Calculated properties

| formula | space group | case | theory | remark | result | experimental value |
|---|---|---|---|---|---|---|
| F substituting for O in a stack of amorphous SiO₂ sandwiched between Ru(0001) electrodes, with 1.1 nm⁻² of excess O | - | 4.6 Å from the electrode's outer plane at interface 1, in the amorphous SiO2, at a site bonded to 2 Si, 10.5×10¹³ per cm² | HSE | one site in one model; includes a false magnetism of the electrode | change in the electrode's Bader electron count caused by the defect -0.16; F–Si bond length, the shortest bond of the F atom 1.56 Å; atoms-in-molecules (AIM) net charge on the fluorine atom -0.86 e | - |
| CH₃N(CH₂)CHO(ads) → CH₃NCHO(ads) + CH₂(ads) on Cu(111) | - | - | optB88-vdW//rev-vdW-DF2 | not checked against measurements | ΔE_rxn (species adsorbed separately) 0.42 eV | - |
| amorphous Al₂O₃ with 7.2 OH/nm² | - | reaction C3H9Si* + H2O → C3H10OSi + H* at a full inhibitor layer of (dimethylamino)trimethylsilane (bound by SiMe3(NMe2) + H* → SiC3H9* + C2H7N; 2.7 per nm²), 1.11 nm² cell | HSE06-D3(BJ)//r2SCAN+rVV10 | r2SCAN+rVV10 missed its lab check on layers' densities and losses; one patch of a glass that a learned potential made; the slab has a lower form | reaction energy from the separated reactants to the adsorbed products 0.22 eV; net reaction energy with reactants and products at infinite separation 0.61 eV; product desorption energy 0.40 eV | - |
| breaking of the germanium-germanium bond in Ge(GeH₃)₂F-GeH₃ (a molecular model of germanium) by liquid water | - | 3 further explicit waters, in pure water, an alternative to the lowest path found, direct path with no adduct | ωB97M-V/C-PCM//B3LYP-D4 | this method missed its lab check; ωB97M-V's barriers for Ge and SiGe are far above those from measured etch rates | largest free energy barrier at 25 °C measured from the reactants or any preceding minimum 164.4 kJ/mol | - |
| bare Al(111) | - | C atom (bonded to 2 C and N) of intact adsorbed aniline, coverage 0.91 per nm² | r2SCAN ΔSCF on r2SCAN+rVV10 geometries | its lab check passed, but had no case like this | binding energy of the C 1s photoemission line (zero at the Fermi level, calibrated using one measured line) 286.12 eV | - |
| F-atom loss on electron ionization of gaseous SiH₂F₂ (products: SiH₂F⁺ + F + 2 e⁻) | - | - | B2GP-PLYP-D3(BJ)//ωB97X-D3(BJ) | not checked against measurements | thermochemical threshold at 0 K 14.79 eV | - |
| C₂H₆ adsorbate on the clean (110) surface of tungsten | - | coverage 0.88 per nm², intact | r2SCAN+rVV10 | - | net Bader charge of the adsorbate -0.04 e; change in surface work function due to the adsorbate -0.45 eV | - |
| initially bare RuAl(110), after adsorbing 12.0 Br per nm² | - | 1.00 nm² cell | r2SCAN+rVV10 | a rebuilt layer, which a real surface needn't reach; r2SCAN+rVV10's magnetism here may be an artefact | ⟨q_Bader⟩ before modification, surface Al sites taking up 1 added Br 1.72 e; post-modification mean Bader charge of surface Al bound to 1 added Br 2.09 e; dbb(Al–Ru), mean over intact back bonds, before modification, surface Al bonded to 1 added Br 2.574 Å; final mean length of surviving Al–Ru back bonds at surface Al coordinated by 1 added Br 2.575 Å | - |
| a-Si₃N₄ with 4.3 NH₂/nm² and 4.3 NH/nm² | - | tetrakis(dimethylamido)hafnium adsorbed on a full inhibitor layer of acetic acid (bound by AcOH + NH2* → C2H3O2* + NH3; 4.3 per nm²), 1.16 nm² cell | HSE06-D3(BJ)//r2SCAN+rVV10 | not checked against measurements; one patch of a glass that a learned potential made; the slab has a lower form | adsorption energy of the intact molecule, negative when bound -0.83 eV | - |
| iodine transfer from adsorbed SiCl₂I₂ to the Si-terminated (101̄1) surface of hexagonal MoSi₂ to form adsorbed SiCl₂I | - | - | RPBE//rev-vdW-DF2 | not checked against measurements; the surface itself rearranges | ΔE_rxn (species adsorbed separately) -0.71 eV | - |
| IrAl | Pm-3m | S trapped at a vacancy of Ir, S next to 8 Al and 1 Ir | r²SCAN | not checked against measurements; the real crystal is probably full of vacancies, unlike this ideal one; the small cell strains the interstitial, raising its energy | binding energy of interstitial sulfur to the vacancy excluding ZPE (positive for attraction) 3.69 eV; Eb of interstitial S to the vacancy (with ZPE, Eb > 0 for attraction) 3.73 eV | - |
| wurtzite GaN | - | hydrogen at an interstitial site, charge +1 | r2SCAN + T-matrix | not checked against measurements; the defect's scattering is probably a little low; a weak resonance can come from the cell's size; rough, as an atom is too loosely held to be harmonic | frequency of resonant phonon scattering 2.6 THz | - |
| interstitial H in amorphous In-Ga-Zn oxide (In:Ga:Zn = 1:2:1) | - | 171-atom sample no. 8 | HSE06 + transition-state theory with r2SCAN prefactors | a learned potential made the glass; the activation energy is too high, to judge by measurements | activation energy for defect diffusion (charge +1, 100–400 °C) 1.67 eV; log10 of the diffusion pre-exponential factor D0 in cm²/s, charge state +1, 100 to 400 °C -0.8 | - |
| α-quartz SiO2(10-10) with 7.6 vicinal silanols per nm² | - | band of the O-H stretch of weakly hydrogen-bonded OH bonded to Si (5 modes per cell), 1.3 nm² cell | rev-vdW-DF2 | - | d_avg of the bonds involved in the stretching mode 0.984 Å | - |
| asymmetric 51.7° grain boundary (6 -8 5)/(2 0 -1) (Σ25) in CsCl-type NiAl | - | - | LAK + Landauer transport | the same calculation in r2SCAN missed its lab check on pure metals' clean boundaries; may depend on the cell's size; a form of nearly equal energy has another resistance | areal resistance 0.727 fΩ m²; R̄ (incident from (6 8̄ 5) grain) 44.4 %; R̄ (incident from (2 0 1̄) grain) 41.5 %; areal Landauer conductance 0.5911 ×10¹⁵ S/m² | - |
| gaseous ZnEt(OSiH3)⁺ | - | doublet, cation of: ethyl(siloxo)zinc | ωB97X-D3(BJ) | - | r(Zn-C) (center to ligand) 2.121 Å; Zn–O distance 1.730 Å; bond angle ∠(C–Zn–O) 176 ° | - |
| the reaction AlClI3* → AlI3* + Cl* on Al/Co-terminated CoAl(110) | - | - | harmonic transition-state theory on r2SCAN+rVV10//rev-vdW-DF2 | the same calculation in rev-vdW-DF2 missed its lab check on barriers; an adsorbate has partly split; a lower path, on which other bonds change too, may exist; the saddle is mainly another motion than the bond's breaking; the slab's lower magnetic state isn't used | 300 °C reverse rate constant per site at unit coverages, log10(k/s⁻¹) -3.1 | - |
| polar orthorhombic (Pca21) Hf₀.₅Zr₀.₅O₂ with Ge on 6.25% of the cation sites | - | (111) film at 0% biaxial strain, one quasi-random Hf15Zr15Ge2O64 cell | r2SCAN+rVV10 | - | cell volume normalized per cation site 33.39 Å^3; mean polar displacement of the anions from their fluorite sites 0.242 Å; (σxx + σyy)/2 with z along the plane normal, tensile positive -0.5 GPa | - |
| zirconium-doped wurtzite Zn₀.₆₇Mg₀.₃₃O (4.17% of the cation sites) with 4.17% compensating cation vacancies | - | stress-free, one quasi-random Zn28Mg16Zr2O48 cell | HSE | not checked against measurements | a-axis length 3.301 Å; cell length c 5.054 Å | - |
| gas-phase DEA reaction AlHCl + e⁻ → AlCl + H⁻ | - | - | r2SCAN-D4//ωB97X-D3(BJ) | not checked against measurements | thermochemical threshold at 0 K 1.07 eV | - |
| HfSiO₄-on-silicon system with (001) substrate orientation | - | O atom (bonded to 2 Si at 1.64 Å with an angle of 143°; 4.1 Å from the defect's centre; 0.1 Å into the Si from the interface) at a Si dangling bond (backed by three Si) (charge -1; 0.2 Å into the Si from the interface) in a stack | PBEsol ΔSCF on HSE06 geometries | atoms' shifts narrowly missed their lab check; one small model of the interface | ΔEB(O 1s) relative to the same atom in the defect-free system -0.30 eV; initial-state contribution to the O 1s core-level shift relative to the same atom without the defect -0.29 eV; final-state term of ΔEB(O 1s) relative to the same atom in the defect-free model -0.01 eV | - |
| gaseous MoF(OH) | - | name: fluoro(hydroxo)molybdenum | ωB97M-V//ωB97X-D3(BJ) | - | contribution of molybdenum 4d atomic orbitals to the molecular orbital that loses an electron on vertical ionization 45 %; contribution of molybdenum 5s atomic orbitals to the molecular orbital that loses an electron on vertical ionization 37 %; contribution of oxygen 2p atomic orbitals to the molecular orbital that loses an electron on vertical ionization 8 %; portion of the vertically ionised orbital falling outside the shells occupied in the free atoms 7 %; RMS radius of the orbital vacated by vertical ionization 1.6 Å | - |
| orthorhombic (Pca2_1) Hf₀.₅Zr₀.₅O₂(001) ferroelectric capacitor with Ti-terminated TiN(111) electrodes at zero bias | - | 8 cation planes thick, ordered alloy, rock-salt TiN strained to fit the film, abrupt single-domain model, polarization counted from cubic fluorite, with 1/2 O added for each outermost cation at its top interface, polarized toward the top interface | r2SCAN+rVV10 | not checked against measurements | out-of-plane electric field E_film (negative if opposed to the polarization P) -2.6 MV/cm | - |
| aqueous [TeF5]⁻ | - | distorted square pyramidal, singlet | ωB97M-V/SMD//B3LYP-D4 with no outer waters | - | minimum tellurium–fluorine Wiberg bond index 0.47; max. WBI(Te–F) 0.55 | - |
| unsupported 5-cation-layer (111) slab cleaved from ferroelectric o-Hf₀.₅Zr₀.₅O₂ (Pca21) | - | polar axis c, Hf and Zr in alternate planes, at -1.5% biaxial strain, with 1 × (OH⁻ added on the positive face and H⁺ added on the negative face) per 44 Å² cell | r2SCAN+rVV10 | not checked against measurements | layer-resolved ECoN, cation layer 1 from the positive (P+) polar surface 6.1; layer-resolved ECoN, cation layer 2 from the positive (P+) polar surface 6.8; layer-resolved ECoN, cation layer 3 from the positive (P+) polar surface 6.8; layer-resolved ECoN, cation layer 4 from the positive (P+) polar surface 6.8; layer-resolved ECoN, cation layer 5 from the positive (P+) polar surface 5.9 | - |
| N_O in a-InGaZnO₄ | - | at an O site originally bonded to Ga at 1.89 Å, Zn at 2.02 Å, In at 2.18 Å | HSE | a learned potential made the glass; not checked against measurements, and a related check on crystals missed; a single hole may be bound too weakly; one site in one model | (+/0) donor level below the conduction band 1.33 eV; (0/-) acceptor level below the conduction band 0.89 eV; (+/0) donor level above the valence band 1.15 eV; (0/-) acceptor level above the valence band 1.59 eV | - |
| SrTiO₃-based perovskite alloy with 1 La on the Sr sublattice and 1 Al on the Ti sublattice per 8 formula units | - | one quasi-random cell, stress-free, space group P1, pseudocubic axes a ≤ b ≤ c | r2SCAN+rVV10 | not checked against measurements; omits the quantum motion that keeps real SrTiO3 non-polar; includes local shifts around the defects | polar displacement parallel to a averaged over titanium sites 0.000 Å; average polar shift of Ti in the b direction 0.005 Å; mean Ti polar displacement ⟨uc⟩ 0.007 Å | - |
| third transition state in the aqueous cleavage of the Si-O bond of Si(OPO(OH)2)(OSiH3)2-OSiH3 (a cluster model of SiO2) by water (helped by H3PO4) | - | 3 further explicit waters, etchant at 1 mol/L, associative path; at this point: Si-O breaks | B3LYP-D4/C-PCM | - | Si-O bond distance (bond to the leaving group) 2.254 Å; unsigned wavenumber of the imaginary mode 86 1/cm | - |
| diamond cubic Si | - | substitutional indium | r2SCAN with HSE06 band edges | this method missed its lab check | (0/-) acceptor level above the valence band 0.23 eV; (0/-) acceptor level below the conduction band 0.91 eV | Si (Fd-3m): defect level above the valence band 0.16 eV (for In, deep acceptor); Si (diamond, Fd-3m): defect level above the valence band 0.16 eV (for In, acceptor) |
| ZrO₂ in the polar orthorhombic Pca2_1 structure with La replacing 12.5% and Si replacing 6.25% of the cations, charge-balanced by vacancies on 3.12% of the O sites | - | stress-free, one quasi-random Zr26La4Si2O62 cell | GGA-PBEsol | the polar phase is strongly distorted; linear only in small fields | average clamped static dielectric constant 34.8; ε11^S (static, a = long axis) 24.1; ε22(0), electronic plus ionic, at fixed strain 34.7; static dielectric constant parallel to the polarization axis c at constant strain 45.7 | - |
| polar orthorhombic (Pca21) ZrO2 with Al on 12.5% of the cation sites and F on 6.25% of the anion sites | - | stress-free, one quasi-random Zr28Al4O60F4 cell, uniform polarization reversal through the tetragonal structure | GGA-PBEsol | the same calculation in r2SCAN+rVV10 missed its lab check; the polar phase is strongly distorted; a more distorted form of the stress-free polar phase is lower; real films switch at far lower fields | forward-switching intrinsic Ec, from the steepest gradient of the energy–polarization path 21.0 MV/cm; intrinsic coercive field for backward switching, from the steepest slope of the energy path 6.9 MV/cm | - |
| model native oxide of Mo: a-MoO₃, 4.1 OH nm⁻² | - | bis(cyclopentadienyl)dihydridomolybdenum adsorbed, 1.46 nm² cell | transition-state theory on r2SCAN+rVV10 | not checked against measurements; one patch of a glass that a learned potential made | Arrhenius activation energy of molecular desorption at 250 °C 1.91 eV; log10 of the prefactor of molecular desorption in s⁻¹ at 250 °C 18.6; lg(k_des/s⁻¹), molecular desorption, T = 150 °C -4.1; lg(k_des/s⁻¹), molecular desorption, T = 250 °C 0.2; lg(k_des/s⁻¹), molecular desorption, T = 350 °C 3.2; lg(k_des/s⁻¹), molecular desorption, T = 450 °C 5.3 | - |